When one impact of a neutral 50 eV Xe atom on Cl-passivated 2×1 Si(100) surface with each dimer atom capped by a single Cl (normal-incidence trajectory, lateral offset 1.91 Å from Si (1.2 Å below top) and 0.14 Å from Si (2.5 Å below top), T = 0 K, evaluated when the force on the projectile is greatest) is calculated with HSE06 on r2SCAN geometries (remark: not checked against measurements; one trajectory, not a mean), the potential energy (relative to the slab at rest and the projectile far away) is 15.99 eV.